r²SCAN on HSE06 geometries predicts that a Ge_Ga-Mg_Ga pair in β-Ga2O3 [C2/m] (charge +1, spin 1/2, on the Ga site with 4 O at a mean 1.84 Å and the Ga site with 6 O at a mean 2.00 Å, about C1 symmetry, nucleus: Ga with 4 O at 1.82 to 1.90 Å, 1.9 Å from the atom with the most spin, the lower in isotropic coupling's size of 2 such) (remark: the isotropic part lacks core polarization; in a test radical the isotropic part was over 25% off the all-electron value) has a ⁶⁹Ga isotropic hyperfine coupling of -57.9 MHz and a ⁶⁹Ga anisotropic hyperfine parameter b (A∥ = a + 2b) of -1.01 MHz.